Computed values

Formula	Symmetry	Theory	Result
C8H18N2O12Se2V2	P-1	r²SCAN+U+rVV10	elastic tensor component C$_{45}$ 0.9 GPa; elastic tensor component C$_{46}$ 3.1 GPa; elastic tensor component C$_{56}$ 0.4 GPa
Y$_{2}$W$_{2}$O$_{9}$	P2$_{1}$/c, monoclinic	DFT-r2SCAN	elastic tensor component C$_{46}$ 1.3 GPa
olivine-type Mg$_{2}$SnSe$_{4}$	-	r²SCAN+rVV10	elastic tensor component C$_{11}$ 75.9 GPa; elastic tensor component C$_{12}$ 32.4 GPa; elastic tensor component C$_{13}$ 27.0 GPa; elastic tensor component C$_{22}$ 74.9 GPa; elastic tensor component C$_{23}$ 25.9 GPa; elastic tensor component C$_{33}$ 116 GPa
cuprous oxide	Imma, orthorhombic	DFT-r2SCAN	elastic tensor component C$_{11}$ 70.3 GPa; elastic tensor component C$_{12}$ 73.7 GPa; elastic tensor component C$_{13}$ 30.7 GPa; elastic tensor component C$_{22}$ 355 GPa; elastic tensor component C$_{23}$ 29.2 GPa; elastic tensor component C$_{33}$ 36.7 GPa
LaY2Ni4Ga2	C2/m	DFT-r2SCAN	elastic tensor component C$_{11}$ 128 GPa; elastic tensor component C$_{12}$ 70.3 GPa; elastic tensor component C$_{13}$ 77.5 GPa; elastic tensor component C$_{22}$ 167 GPa; elastic tensor component C$_{23}$ 79.7 GPa; elastic tensor component C$_{33}$ 143 GPa
Ba$_{3}$HfTa$_{4}$O$_{15}$	Pc, monoclinic	DFT-r2SCAN	elastic tensor component C$_{11}$ 291 GPa; elastic tensor component C$_{12}$ 103 GPa; elastic tensor component C$_{13}$ 105 GPa; elastic tensor component C$_{22}$ 316 GPa; elastic tensor component C$_{23}$ 88.4 GPa; elastic tensor component C$_{33}$ 272 GPa
PrPdSi	P2$_{1}$/c, monoclinic	DFT-r2SCAN	elastic tensor component C$_{11}$ 154 GPa; elastic tensor component C$_{12}$ 71.8 GPa; elastic tensor component C$_{13}$ 71.3 GPa; elastic tensor component C$_{22}$ 153 GPa; elastic tensor component C$_{23}$ 78.4 GPa; elastic tensor component C$_{33}$ 169 GPa
Zr3O3N2	Cm	DFT-r2SCAN	elastic tensor component C$_{11}$ 322 GPa; elastic tensor component C$_{12}$ 148 GPa; elastic tensor component C$_{13}$ 96.7 GPa; elastic tensor component C$_{22}$ 296 GPa; elastic tensor component C$_{23}$ 124 GPa; elastic tensor component C$_{33}$ 304 GPa
C2H2KN5O2	P21/c	r²SCAN+rVV10	elastic tensor component C$_{11}$ 17.6 GPa; elastic tensor component C$_{12}$ 18.5 GPa; elastic tensor component C$_{13}$ 16.4 GPa; elastic tensor component C$_{22}$ 30.7 GPa; elastic tensor component C$_{23}$ 20.7 GPa; elastic tensor component C$_{33}$ 40.5 GPa
CaMn$_{3}$P$_{2}$	C2/m, monoclinic	DFT-r2SCAN	elastic tensor component C$_{11}$ 125 GPa; elastic tensor component C$_{12}$ 30.4 GPa; elastic tensor component C$_{13}$ 27.0 GPa; elastic tensor component C$_{22}$ 133 GPa; elastic tensor component C$_{23}$ 37.8 GPa; elastic tensor component C$_{33}$ 91.9 GPa
CoRuS2	P-4m2	r²SCAN+rVV10	elastic tensor component C$_{11}$ 199 GPa; elastic tensor component C$_{12}$ 112 GPa; elastic tensor component C$_{13}$ 22.3 GPa; elastic tensor component C$_{33}$ 42.7 GPa; elastic tensor component C$_{44}$ 15.2 GPa; elastic tensor component C$_{66}$ 136 GPa
barite-type barium chromate	-	DFT-r2SCAN	elastic tensor component C$_{11}$ 91.8 GPa; elastic tensor component C$_{12}$ 47.9 GPa; elastic tensor component C$_{13}$ 39.4 GPa; elastic tensor component C$_{22}$ 73.6 GPa; elastic tensor component C$_{23}$ 26.5 GPa; elastic tensor component C$_{33}$ 107 GPa